HSE06 gives chlorine substituting for oxygen in amorphous gallium zinc oxide with Ga:Zn = 1:2 (remark: a learned potential made the glass; not checked against measurements; some of its traps are shallow in r2SCAN, and may ionise in a larger cell) a site-to-site variation (standard deviation) of the +1/-1 defect level of 0.25 eV. HSE06 predicts that interstitial H in amorphous In-Hf oxide (In:Hf = 5:1) (remark: a learned potential made the glass; not checked against measurements; the RPA puts such levels lower in energy; some of its traps are shallow in r2SCAN, and may ionise in a larger cell) has a site-to-site variation (standard deviation) of the +1/-1 defect level of 0.25 eV and a σ of ε(+1/-1) over sites, after any downhill hop at each charge of 0.23 eV.